Calculations on ordered In0.5Al0.5N (I-42d) with PET-OMAD-S (machine-learned potential) yield an energy relative to the P3m1 structure of -86.05 meV/atom.

With DFT-PBE, we obtain for K2NiF6 (Fm-3m) (on the lattice of Rb2NiF6) a lowest optical phonon at the zone centre (negative if imaginary) of -37.25 cm⁻¹, a mean electronic relative permittivity of 2.144, a long-wavelength refractive index (mean over directions) of 1.464 and a birefringence (extraordinary less ordinary index) of 0.000.

Calculations on Ba3ZrSn2O9 (barium zirconium tin oxide) (P-3m1) with PW91 yield a volume of 15 Å³/atom.

With DFT (LDA), we obtain for lanthanum yttriate (Cm) ((001) plane strained biaxially by +2%) a calculated smallest direct gap of 3.515 eV.